Computed values

- O4SiTi (No. 216): rigid-ion Morse (force field) cell volume per atom 20.0 Å3/atom
- Pb4Po3Te (No. 221): r2SCAN cell volume per atom 36.5 Å3/atom
- Hf2S5TaTe (No. 8): r²SCAN+D3(BJ) a 18.61 Å, b 3.573 Å, unit-cell parameter c 6.177 Å, density 6.679 g/cc, mean distance to the closest neighbouring atom 2.531 Å, β (conventional cell) 91.06 degrees
- Co2CrGaO6 (No. 146): HSE06 strong-absorption onset (α = 10 μm⁻¹) 2.972 eV, reflectance at 589 nm 29.82 %, n at 589 nm 3.406, imaginary part of the refractive index at 589 nm 0.000, n at 193 nm 2.056, imaginary part of the refractive index at 193 nm 1.242
- Ba2Cu6In (No. 164): HSE06 calculated energy gap 0.00 eV
- ordered W1.5Mo0.5CuAl5 (No. 123): PET-OMat-S (machine-learned potential) (remark: without LO-TO splitting) maximum zone-center phonon frequency (no LO-TO splitting) 437 cm^-1
- As2Si2TaV (No. 99), ε_biax = +3.6% in the (110) plane: r2SCAN a 3.489 Å, unit-cell parameter c 7.945 Å, density 7.527 g/cc, mean distance to the closest neighbouring atom 2.554 Å, min. V–1NN distance 2.594 Å, longest V bond length in the first coordination shell 2.851 Å
- HgGa4As4S (R3m), -1.2% biaxial strain in the (10-10) plane: HSE06 calculated minimum direct energy gap 1.231 eV, E_strained − E_unstrained 3.287 meV/atom, mean in-plane normal stress in the tension-positive convention -1.845 GPa
- In4N3P (Cm), +2.4% biaxial strain in the (001) plane: r2SCAN cell volume per atom 18.3 Å3/atom
- ordered MgS0.25Se0.5Te0.25 (No. 39): GW (G0W0@HSE06) strong-absorption onset (α = 10 μm⁻¹) 5.194 eV, reflectance at 589 nm 12.73 %, n at 589 nm 2.110, imaginary part of the refractive index at 589 nm 0.000, n at 193 nm 3.237, imaginary part of the refractive index at 193 nm 1.356
- Mn2Au3 (I4/mmm): TM DOS within ~0.2 eV of EF 0.395 states/eV per atom, spin polarization P close to the Fermi level -21.75 %, largest atomic spin magnetic moment 3.879 μ_B
- TiIrCu4 (F-43m), +2.4% biaxial strain in the (001) plane, other dimensions held: HSE06 calculated energy gap 0.00 eV
- Cd2S5TeZn4 (No. 143), ε_biax = -1.5% in the (0001) plane: TASK calculated minimum direct energy gap 3.065 eV
- Ca2ZrO4 (I4/mmm), on the lattice of Ca2MoO4: WC calculated energy gap 3.53 eV
- Co4CuNi3 (No. 10): PBEsol density 9.411 g/cc, mean distance to the closest neighbouring atom 2.431 Å, a 4.290 Å, b 2.439 Å, unit-cell parameter c 8.137 Å, β (conventional cell) 99.87 degrees
- AgSbSn (No. 156): r2SCAN cell volume per atom 25.6 Å3/atom
- S2V (No. 166): OFR2 (remark: doubtful: it includes the strain energy of another functional's geometry) heat of formation -1.01 eV atom⁻¹
- Nb3W (No. 71): HSE06 transverse sound velocity vt of the polycrystalline aggregate 1.710 km s⁻¹, Debye temperature ΘD from the average sound velocity 223.9 K
- Sr2Pd3Sb4 (P-4m2): HSE06 DOS within ~0.2 eV of EF 0.336 states/eV per atom
- wolframite-type GaTaO4 (P2/c), +3% biaxial strain in the (001) plane, other dimensions held: PBEsol mean in-plane normal stress in the tension-positive convention 12.55 GPa
- Al2As5BGa2 (No. 1), ordered P1 structure with 53% unlike-atom pairs: HSE06 relative energy vs. the Cm ordering with 58% heteroatomic pairs 0.063 meV/atom
- CaO3W (No. 74): PBEsol density 7.618 g/cc, mean distance to the closest neighbouring atom 2.067 Å, a 5.526 Å, b 7.740 Å, unit-cell parameter c 5.543 Å, average nearest-neighbor distance at the 12-coordinate Ca site 2.773 Å
- AlGaInSe3 (No. 8): PET-OMat-S+D3(BJ) (machine-learned potential) GH 14.31 GPa, Young's modulus (Voigt–Reuss–Hill average) 36.13 GPa, ν (Hill average) 0.262
- BrH3Sn (No. 31): rev-vdW-DF2 cell volume per atom 19.3 Å3/atom